Ta4Co6RhCu in Cm, Fe substituting for Co (site 1 of 4), 16.7% Fe | PBEsol | near-Fermi-level density of states (DOS, window half-width ≈ 0.4 eV): 1.239 states/eV per atom | spin polarisation near the Fermi level: -8.34 % | net magnetic moment of the simulation cell (spin only): 3.597 Bohr magnetons | largest local spin magnetic moment μ_spin: 1.499 Bohr magnetons
hafnium(IV) telluride in P-3m1, bismuth incorporated on the tellurium sublattice (Bi_Te), biaxial ε_∥ = -2% on (0001), doping level 1/18 | LDA | near-Fermi-level density of states (DOS, window half-width ≈ 0.4 eV): 0.364 states/eV per atom